r²SCAN gives the (20-21) surface of BePo (P63mc) (remark: may be polar) a surface energy σ of 0.44 J m⁻².
r²SCAN gives the Ti2PSe2(0001) surface (P6_3mc) a surface energy σ of 0.06 J m⁻².
r2SCAN+rVV10 predicts that the GeTe3(110) surface (Pmm2) has a surface energy σ of 0.33 J m⁻².
r²SCAN predicts that the (01-3) surface of Ti5N4 (P-1) has a surface energy σ of 1.70 J m⁻².
r²SCAN gives the Ga4BN5(101) surface (P-4m2) (remark: may be polar) a surface energy σ of 2.23 J m⁻².
r²SCAN predicts that the Ti4Os5Ge(12-2) surface (P2_1/m) has a surface energy σ of 2.91 J m⁻².
r2SCAN+rVV10 predicts that the La4Ir9B2(01-13) surface (P-3m1) has a surface energy σ of 2.16 J m⁻².
r2SCAN+rVV10 predicts that the CsLa3Eu2(0001) surface (P-3m1) has a surface energy σ of 0.13 J m⁻².